Computed values

HSE06 predicts that Cd on Li's site in ferroelectric LiTaO3 in R3c has a closest cadmium–oxygen distance, charge state +1 of 2.13 Å and a Δr(Cd) from the lattice site, q = +1 of 0.25 Å.

HSE06 gives Cd on W's site in WO3 in P21/c a closest cadmium–oxygen distance, charge state +1 of 2.13 Å, a Δr(Cd) from the lattice site, q = +1 of 0.36 Å, a closest cadmium–oxygen distance, charge state 0 of 2.10 Å, a Δr(Cd) from the lattice site, q = 0 of 0.25 Å, a closest cadmium–oxygen distance, charge state -4 of 2.14 Å and a Δr(Cd) from the lattice site, q = -4 of 0.10 Å.